Compound  System  Functional  Remark  Result
amorphous InGaZnO_x (In/Ga/Zn molar ratio 1/2/1)  O atom (bonded to 1 Ga and 2 Zn; 3.97 Å from the defect) at an O vacancy holding one H (charge -1; as H on metal; the missing O was bonded to 1 In, 1 Ga and 1 Zn; nearest metals Ga at 1.6 Å, Zn at 1.7 Å, In at 2.5 Å, Zn at 3.2 Å and Ga at 3.2 Å)  LAK on r2SCAN geometries  such values missed their lab check; a learned potential made the glass; metals trap two of the electrons, and in HSE06 such forms are almost never as stable as charge +1  nuclear quadrupole coupling constant C_Q of ¹⁷O 4.80 MHz
a-InGaO (In:Ga = 2:1)  O atom (bonded to 3 In and 1 Ga; 2.49 Å from the defect) at an O vacancy with one H 4.3 Å away (charge -1; as H on metal; the missing O was bonded to 2 In and 1 Ga; the metals nearest to the vacant site are In at 1.8 Å, In at 2.0 Å, In at 2.2 Å, In at 2.3 Å and In at 3.8 Å)  LAK on r2SCAN geometries  such values missed their lab check; a learned potential made the glass; it may ionize in a larger cell; metals trap two of the electrons, and in HSE06 such forms are almost never as stable as charge +1; the sign means little, as η is near 1  nuclear quadrupole coupling constant C_Q of ¹⁷O -0.83 MHz
a-InZnO (In:Zn = 5:1)  O atom (bonded to 4 In at 2.15 to 2.26 Å), defect-free, quenched sample 6  LAK on r2SCAN geometries  such values missed their lab check; a learned potential made the glass  nuclear quadrupole coupling constant C_Q of ¹⁷O 2.23 MHz
amorphous InGaZnO_x (In/Ga/Zn molar ratio 2/3/1)  O atom (neighbours Ga at 1.84 Å (which has 4 O), Ga at 1.91 Å (5 O), In at 2.37 Å (5 O), In at 2.39 Å (6 O); 3.91 Å from the defect) at an O vacancy holding one H (charge -1; as H on metal; the missing O was bonded to 2 In, 1 Ga and 1 Zn; nearest metals In at 1.7 Å, Zn at 2.2 Å, Ga at 2.3 Å, In at 3.1 Å and Ga at 3.4 Å)  LAK on r2SCAN geometries  such values missed their lab check; a learned potential made the glass; it may ionize in a larger cell; metals trap two of the electrons, and in HSE06 such forms are almost never as stable as charge +1  nuclear quadrupole coupling constant C_Q of ¹⁷O 2.45 MHz; EFG tensor asymmetry 0.44
amorphous form of Ga2O3  O atom (bonded to 3 Ga; 2.77 Å from the defect) at interstitial H (charge +1; as a hydroxyl; nearest metals Ga at 2.4 Å, Ga at 2.5 Å, Ga at 2.7 Å, Ga at 3.0 Å and Ga at 3.5 Å)  LAK on r2SCAN geometries  such values missed their lab check; a learned potential made the glass; includes a lasting rearrangement of the glass  nuclear quadrupole coupling constant C_Q of ¹⁷O 4.37 MHz
amorphous form of In2O3  O atom (bonded to 4 In; 3.26 Å from the defect) at interstitial H (charge +1; as a hydroxyl; nearest metals In at 2.6 Å, In at 2.6 Å, In at 2.6 Å, In at 2.7 Å and In at 2.8 Å)  HSE06 on r2SCAN geometries  such values missed their lab check; a learned potential made the glass  nuclear quadrupole coupling constant C_Q of ¹⁷O 2.28 MHz
amorphous InGaZnO4 (cooled at 3 K/ps)  O atom (bonded to 1 Ga and 2 Zn; 2.78 Å from the defect) at an O vacancy (charge +2; the missing O was bonded to 1 Ga and 2 Zn; nearest metals Zn at 2.2 Å, Ga at 2.7 Å, Zn at 2.8 Å, Zn at 3.0 Å and Ga at 3.5 Å)  r2SCAN  such values missed their lab check; a learned potential made the glass; includes a lasting rearrangement of the glass  nuclear quadrupole coupling constant C_Q of ¹⁷O 4.43 MHz; EFG tensor asymmetry 0.69
amorphous In-Ga-Zn oxide (In:Ga:Zn = 3:2:1)  O atom (bonded to 2 In, 1 Ga and 1 Zn; 2.58 Å from the defect) at an O vacancy holding one H (charge +1; as H on metal; the missing O was bonded to 1 In, 2 Ga and 1 Zn; nearest metals Ga at 1.9 Å, In at 2.4 Å, Zn at 2.5 Å, Ga at 2.6 Å and Ga at 3.5 Å)  HSE06 on r2SCAN geometries  such values missed their lab check; a learned potential made the glass  nuclear quadrupole coupling constant C_Q of ¹⁷O 1.90 MHz
amorphous InGaZnO_x (In/Ga/Zn molar ratio 1/1/2)  O atom (bonded to 1 In, 2 Ga and 1 Zn at 1.90 to 2.41 Å), defect-free, quenched sample 8  r2SCAN with semicore states  such values missed their lab check; a learned potential made the glass  nuclear quadrupole coupling constant C_Q of ¹⁷O 2.22 MHz
amorphous In-Ga-Zn oxide (In:Ga:Zn = 1:1:4)  O atom (bonded to 2 In and 2 Zn; 2.98 Å from the defect) at an O vacancy holding two H (charge +2; as one H on metal and a hydroxyl; the missing O was bonded to 2 In and 2 Zn; nearest metals In at 1.9 Å, Zn at 2.1 Å, Zn at 2.2 Å, Ga at 3.1 Å and In at 3.2 Å)  HSE06 on r2SCAN geometries  such values missed their lab check; a learned potential made the glass  nuclear quadrupole coupling constant C_Q of ¹⁷O -3.75 MHz
a-GaZnO (Ga:Zn = 1:1)  O atom (bonded to 1 Ga and 3 Zn; 3.63 Å from the defect) at interstitial H (charge +1; as a hydroxyl; nearest metals Ga at 2.4 Å, Zn at 2.4 Å, Ga at 2.7 Å, Ga at 2.7 Å and Zn at 2.9 Å)  HSE06 on r2SCAN geometries  such values missed their lab check; a learned potential made the glass; includes a lasting rearrangement of the glass  nuclear quadrupole coupling constant C_Q of ¹⁷O 3.25 MHz
amorphous InGaZnO_x (In/Ga/Zn molar ratio 1/3/6)  O atom (bonded to 2 Ga and 2 Zn at 1.90 to 2.26 Å), defect-free, quenched sample 5  LAK on r2SCAN geometries  such values missed their lab check; a learned potential made the glass  nuclear quadrupole coupling constant C_Q of ¹⁷O 2.43 MHz
amorphous InGaZnO_x (In/Ga/Zn molar ratio 1/3/2)  O atom (bonded to 2 Ga and 2 Zn; to 2 Ga and 1 Zn without the defect; 3.80 Å from the defect) at an O vacancy (charge +2; the missing O was bonded to 2 In, 1 Ga and 1 Zn; nearest metals Zn at 2.2 Å, In at 2.3 Å, In at 2.3 Å, Ga at 2.9 Å and Ga at 3.2 Å)  HSE06 on r2SCAN geometries  such values missed their lab check; a learned potential made the glass  nuclear quadrupole coupling constant C_Q of ¹⁷O 1.71 MHz
amorphous InGaZnO_x (In/Ga/Zn molar ratio 3/1/1)  O atom (of a hydroxyl; neighbours In at 2.18 Å (which has 6 O), In at 2.21 Å (6 O), In at 2.44 Å (6 O); H at 0.994 Å; 0.99 Å from the defect) at interstitial H (charge +1; as a hydroxyl; nearest metals Zn at 2.2 Å, In at 2.4 Å, In at 2.6 Å, Ga at 2.6 Å and In at 2.9 Å)  LAK on r2SCAN geometries  such values missed their lab check; a learned potential made the glass  nuclear quadrupole coupling constant C_Q of ¹⁷O 5.22 MHz; EFG tensor asymmetry 0.86
a-InGaO (In:Ga = 1:5)  O atom (bonded to 1 In and 2 Ga; 2.31 Å from the defect) at an O vacancy holding two H (charge 0; as two H on metals; the missing O was bonded to 1 In and 2 Ga; nearest metals Ga at 2.0 Å, In at 2.0 Å, Ga at 2.4 Å, Ga at 3.0 Å and Ga at 3.2 Å)  LAK on r2SCAN geometries  such values missed their lab check; a learned potential made the glass  nuclear quadrupole coupling constant C_Q of ¹⁷O 4.80 MHz
a-InGaO (In:Ga = 1:1)  O atom (bonded to 3 In; 2.95 Å from the defect) at interstitial H (charge -1; as H on metal; nearest metals Ga at 1.8 Å, In at 1.9 Å, In at 3.0 Å, In at 3.6 Å and In at 3.7 Å)  HSE06 on r2SCAN geometries  such values missed their lab check; a learned potential made the glass; usually not the lowest form at this charge; includes a lasting rearrangement of the glass  nuclear quadrupole coupling constant C_Q of ¹⁷O -4.18 MHz
amorphous In-Ga-Zn oxide (In:Ga:Zn = 1:4:1)  O atom (bonded to 1 In, 2 Ga and 1 Zn; 3.37 Å from the defect) at interstitial H (charge -1; as a hydroxyl; nearest metals Ga at 2.4 Å, In at 2.7 Å, Ga at 3.0 Å, Ga at 3.3 Å and Ga at 3.4 Å)  r2SCAN  such values missed their lab check; a learned potential made the glass; metals trap two of the electrons, and in HSE06 such forms are almost never as stable as charge +1; includes a lasting rearrangement of the glass; the sign means little, as η is near 1  nuclear quadrupole coupling constant C_Q of ¹⁷O 2.15 MHz; EFG tensor asymmetry 0.92
amorphous InGaZnO_x (In/Ga/Zn molar ratio 4/1/1)  O atom (bonded to 2 In and 1 Ga at 1.85 to 2.17 Å), defect-free, quenched sample 7  r2SCAN with semicore states  such values missed their lab check; a learned potential made the glass  nuclear quadrupole coupling constant C_Q of ¹⁷O 5.21 MHz
a-GaZnO (Ga:Zn = 1:5)  O atom (bonded to 4 Zn; 3.87 Å from the defect) at an O vacancy holding two H (charge +2; as one H on metal and a hydroxyl; the missing O was bonded to 4 Zn; nearest metals Zn at 1.9 Å, Zn at 2.0 Å, Zn at 2.4 Å, Zn at 2.7 Å and Zn at 3.5 Å)  LAK on r2SCAN geometries  such values missed their lab check; a learned potential made the glass  nuclear quadrupole coupling constant C_Q of ¹⁷O -2.74 MHz
a-InZnO (In:Zn = 1:1)  O atom (bonded to 3 In and 1 Zn; 3.00 Å from the defect) at an O vacancy (charge 0; the missing O was bonded to 3 In; nearest metals In at 2.0 Å, In at 2.3 Å, In at 2.6 Å, Zn at 3.2 Å and Zn at 3.3 Å)  LAK on r2SCAN geometries  such values missed their lab check; a learned potential made the glass; it may ionize in a larger cell  nuclear quadrupole coupling constant C_Q of ¹⁷O -2.49 MHz
amorphous Ga-Zn oxide (Ga:Zn = 5:1)  O atom (bonded to 2 Ga and 1 Zn at 1.82 to 2.00 Å), defect-free, quenched sample 7  LAK on r2SCAN geometries  such values missed their lab check; a learned potential made the glass  nuclear quadrupole coupling constant C_Q of ¹⁷O 5.38 MHz
a-GaZnO (Ga:Zn = 2:1)  O atom (bonded to 2 Ga and 1 Zn at 1.82 to 1.92 Å), defect-free, quenched sample 7  LAK on r2SCAN geometries  such values missed their lab check; a learned potential made the glass  nuclear quadrupole coupling constant C_Q of ¹⁷O 4.58 MHz
a-InGaO (In:Ga = 1:2)  O atom (bonded to 3 Ga; 2.85 Å from the defect) at an O vacancy (charge +2; the missing O was bonded to 3 Ga; nearest metals Ga at 2.2 Å, Ga at 2.6 Å, Ga at 2.6 Å, Ga at 3.1 Å and Ga at 3.2 Å)  LAK on r2SCAN geometries  such values missed their lab check; a learned potential made the glass; includes a lasting rearrangement of the glass  nuclear quadrupole coupling constant C_Q of ¹⁷O 5.04 MHz
a-InZnO (In:Zn = 2:1)  O atom (bonded to 4 In at 2.11 to 2.24 Å) (the higher in coupling of 2 such), defect-free, quenched sample 7  LAK on r2SCAN geometries  such values missed their lab check; a learned potential made the glass  nuclear quadrupole coupling constant C_Q of ¹⁷O 3.28 MHz
a-GaZnO (Ga:Zn = 1:2)  O atom (bonded to 2 Ga and 2 Zn; to 2 Ga and 1 Zn without the defect; 3.79 Å from the defect) at an O vacancy (charge +2; the missing O was bonded to 2 Ga and 1 Zn; nearest metals Zn at 2.8 Å, Ga at 2.9 Å, Ga at 3.0 Å, Zn at 3.0 Å and Ga at 3.3 Å)  r2SCAN  such values missed their lab check; a learned potential made the glass; includes a lasting rearrangement of the glass  nuclear quadrupole coupling constant C_Q of ¹⁷O 3.25 MHz; EFG tensor asymmetry 0.38
amorphous In-Ga-Zn oxide (In:Ga:Zn = 5:1:6)  O atom (bonded to 3 In and 1 Zn at 2.01 to 2.55 Å), defect-free, quenched sample 6  LAK on r2SCAN geometries  such values missed their lab check; a learned potential made the glass  nuclear quadrupole coupling constant C_Q of ¹⁷O 0.96 MHz
a-InGaO (In:Ga = 3:1)  O atom (bonded to 2 In and 1 Ga; 3.87 Å from the defect) at an O vacancy (charge 0; the missing O was bonded to 2 In and 2 Ga; nearest metals Ga at 1.7 Å, In at 2.3 Å, Ga at 2.4 Å, In at 2.5 Å and Ga at 3.5 Å)  r2SCAN  such values missed their lab check; a learned potential made the glass; the structure isn't a minimum in HSE06; it may ionize in a larger cell  nuclear quadrupole coupling constant C_Q of ¹⁷O 5.50 MHz; EFG tensor asymmetry 0.18
amorphous InGaZnO_x (In/Ga/Zn molar ratio 10/1/1)  O atom (bonded to 3 In and 1 Ga; 2.51 Å from the defect) at interstitial H (charge -1; as H on metal; nearest metals In at 1.7 Å, In at 2.0 Å, In at 3.1 Å, In at 3.5 Å and Ga at 3.7 Å)  HSE06 on r2SCAN geometries  such values missed their lab check; a learned potential made the glass; usually not the lowest form at this charge  nuclear quadrupole coupling constant C_Q of ¹⁷O 2.45 MHz
a-InZnO (In:Zn = 1:2)  O atom (bonded to 1 In and 3 Zn; to 2 In and 2 Zn without the defect; 3.69 Å from the defect) at interstitial H (charge -1; as a hydroxyl; nearest metals Zn at 2.7 Å, In at 2.7 Å, Zn at 2.8 Å, Zn at 3.1 Å and Zn at 3.1 Å)  HSE06 on r2SCAN geometries  such values missed their lab check; a learned potential made the glass; it may ionize in a larger cell; metals trap two of the electrons, and in HSE06 such forms are almost never as stable as charge +1; includes a lasting rearrangement of the glass  nuclear quadrupole coupling constant C_Q of ¹⁷O -2.35 MHz
a-InZnO (In:Zn = 1:5)  O atom (bonded to 4 Zn; 3.02 Å from the defect) at an O vacancy (charge 0; the missing O was bonded to 1 In and 3 Zn; nearest metals Zn at 1.7 Å, Zn at 1.9 Å, Zn at 2.0 Å, In at 2.6 Å and Zn at 3.1 Å)  r2SCAN  such values missed their lab check; a learned potential made the glass; it may ionize in a larger cell  nuclear quadrupole coupling constant C_Q of ¹⁷O 2.77 MHz; EFG tensor asymmetry 0.39
amorphous In-Ga-Zn oxide (In:Ga:Zn = 2:1:3)  O atom (neighbours Ga at 1.85 Å (which has 4 O), Zn at 2.08 Å (4 O), Zn at 2.15 Å (4 O), In at 2.17 Å (6 O); 2.29 Å from the defect) at an O vacancy holding one H (charge +1; as H on metal; the missing O was bonded to 1 Ga and 2 Zn; nearest metals Ga at 1.8 Å, Zn at 1.9 Å, Zn at 2.1 Å, Zn at 2.9 Å and Ga at 3.3 Å)  LAK on r2SCAN geometries  such values missed their lab check; a learned potential made the glass; the sign means little, as η is near 1  nuclear quadrupole coupling constant C_Q of ¹⁷O 2.83 MHz; EFG tensor asymmetry 0.97
amorphous InGaZnO_x (In/Ga/Zn molar ratio 2/1/1)  O atom (bonded to 1 In and 2 Ga; 3.27 Å from the defect) at interstitial H (charge -1; as a hydroxyl; nearest metals Ga at 2.4 Å, In at 2.5 Å, Ga at 2.7 Å, Zn at 2.7 Å and In at 2.7 Å)  HSE06 on r2SCAN geometries  such values missed their lab check; a learned potential made the glass; metals trap two of the electrons, and in HSE06 such forms are almost never as stable as charge +1; includes a lasting rearrangement of the glass  nuclear quadrupole coupling constant C_Q of ¹⁷O 4.38 MHz